polar orthorhombic HfO2 (space group 29) with cation-site Cr at 6.25% and compensating O vacancies on 1.56% of the O sublattice, stress-free, one quasi-random Hf30Cr2O63 cell / DFT (LDA) / direction-averaged clamped-strain static permittivity 20.8 / static relative permittivity εr along the long axis a at constant strain 18.7 / ε22(0), electronic plus ionic, at fixed strain 22.7 / static dielectric constant along the polar c axis at fixed strain 20.8
monoclinic (P21/c) HfO2 with Al on 6.25% of the cation sites and compensating vacancies on 1.56% of the O sites, clamped to the polar phase's (001) plane at -2% biaxial strain, in its own lowest orientation, one quasi-random Hf30Al2O63 cell / DFT (r2SCAN) (remark: not checked against measurements) / direction-averaged clamped-strain static permittivity 17.2 / ε⊥ at constant strain (long axis ∥ film normal, twofold axis in the film plane) 15.3 / average high-frequency dielectric constant ε∞ 4.49 / minimum principal value of the static relative permittivity tensor at fixed strain 14.4 / ε2^S (static, ε1^S ≤ ε2^S ≤ ε3^S, principal values) 17.8 / ε_max^S (static, largest principal value) 19.2
polar orthorhombic HfO2 with Ti substituting for 12.5% of the cations, (001) film at -2% biaxial strain, one quasi-random Hf28Ti4O64 cell / DFT (r2SCAN) (remark: not checked against measurements) / direction-averaged clamped-strain static permittivity 23.6 / εzz^S (static, z along the film normal) 24.8 / average high-frequency dielectric constant ε∞ 5.01 / static relative permittivity εr along the long axis a at constant strain 21.1 / ε22(0), electronic plus ionic, at fixed strain 24.8 / static dielectric constant along the polar c axis at fixed strain 24.8
ZrO2:Si (6.25 cat%) in the monoclinic P21/c phase, stress-free, one quasi-random Zr30Si2O64 cell / r2SCAN+rVV10 / direction-averaged clamped-strain static permittivity 18.7 / minimum principal value of the static relative permittivity tensor at fixed strain 16.0 / ε2^S (static, ε1^S ≤ ε2^S ≤ ε3^S, principal values) 19.0 / ε_max^S (static, largest principal value) 21.0
Pca2_1 HfO2:(Gd,Ge) with 12.5% Gd and 6.25% Ge on the cation sublattice and 3.12% charge-compensating V_O on the O sublattice, stress-free, one quasi-random Hf26Gd4Ge2O62 cell / r2SCAN+rVV10 / direction-averaged clamped-strain static permittivity 22.0 / static relative permittivity εr along the long axis a at constant strain 19.5 / ε22(0), electronic plus ionic, at fixed strain 23.0 / static dielectric constant along the polar c axis at fixed strain 23.4
polar orthorhombic ZrO2 (space group 29) with cation-site Yb at 12.5% and compensating O vacancies on 3.12% of the O sublattice, stress-free, one quasi-random Zr28Yb4O62 cell / DFT-PBEsol (remark: linear only in small fields) / direction-averaged clamped-strain static permittivity 30.8 / static relative permittivity εr along the long axis a at constant strain 23.4 / ε22(0), electronic plus ionic, at fixed strain 28.6 / static dielectric constant along the polar c axis at fixed strain 40.2
P42/nmc tetragonal HfO2, Gd on 6.25% of cation sites, compensating O vacancies on 1.56% of O sites, clamped to the polar phase's (001) plane at +1% biaxial strain, in its own lowest orientation, one quasi-random Hf30Gd2O63 cell / DFT (r2SCAN) (remark: the same calculation in r2SCAN+rVV10 missed its lab check; the tetragonal cell is distorted, and is tetragonal only on average) / direction-averaged clamped-strain static permittivity 17.3 / zero-frequency out-of-plane permittivity, strain-clamped, with in-plane fourfold axis 19.6 / minimum principal value of the static relative permittivity tensor at fixed strain 13.5 / ε2^S (static, ε1^S ≤ ε2^S ≤ ε3^S, principal values) 18.1 / ε_max^S (static, largest principal value) 20.2
polar orthorhombic HfO2 (space group 29) with cation-site Fe at 6.25% and compensating O vacancies on 1.56% of the O sublattice, stress-free, one quasi-random Hf30Fe2O63 cell / hybrid DFT (HSE06) / direction-averaged clamped-strain static permittivity 21.6 / static relative permittivity εr along the long axis a at constant strain 18.5 / ε22(0), electronic plus ionic, at fixed strain 22.8 / static dielectric constant along the polar c axis at fixed strain 23.4